HoB₂ (P6/mmm, #191) ((0001) biaxial strain, ε = +1%) was studied in DFT (LDA) (remark: doubtful), where its density of states within about 0.2 eV of the Fermi level equals 4.492 states/eV per atom and its spin polarisation near the Fermi level equals -93.09 %. Within DFT-PBEsol, ZrTi4N5 (I4/m) (-1.5% uniaxial strain along [100]) is found to have a density of states within about 0.2 eV of the Fermi level of 0.422 states/eV per atom, an energy relative to the unstrained cell of 3.534 meV/atom and a uniaxial stress, positive in tension of -7.955 GPa.